{"compound": "InSe", "space_group": "Pnnm, no. 58", "method": "PET-OMAD-S (machine-learned potential)", "remark": "doubtful: it relaxed to a cell whose proportions differ from the given one's by over 8%", "volume [Å³/atom]": 25.6}
{"compound": "SrMg2P2O8", "space_group": "P-3, no. 147", "method": "r²SCAN+D4", "remark": "without LO-TO splitting", "highest zone-center phonon frequency [cm-1]": 1197}
{"compound": "MoPt2Au", "space_group": "P4/mmm", "method": "hybrid DFT (HSE06)", "lowest optical phonon at the zone centre (negative if imaginary) [cm⁻¹]": 66.87}
{"compound": "HgBe3S3Se", "space_group": "R3m", "system": "+1% uniaxial strain along [11-20]", "method": "DFT-PBEsol", "remark": "without LO-TO splitting", "highest zone-center phonon frequency [cm-1]": 637}
{"compound": "CaPdH6", "space_group": "R-3m", "method": "PET-MAD-S 1.6 (machine-learned potential)", "formation energy [eV/atom]": -0.19}
{"compound": "ordered In0.25Al0.5Ga0.25As0.5Sb0.5", "space_group": "Pm, no. 6", "system": "+0.75% (010) biaxial strain", "method": "PET-OMAD-S (machine-learned potential)", "volume [Å³/atom]": 27.3}
{"compound": "Mg3Al2O6", "space_group": "R3m", "system": "on the lattice of Mg3Ga2O6", "method": "DFT (r2SCAN)", "remark": "without LO-TO splitting", "highest zone-center phonon frequency [cm-1]": 733}
{"compound": "MgPd3Au2", "space_group": "P-3m1, no. 164", "system": "using the MgPd3Cu2 cell parameters", "method": "DFT (r2SCAN)", "density of states within about 0.2 eV of the Fermi level [states/eV per atom]": 0.184}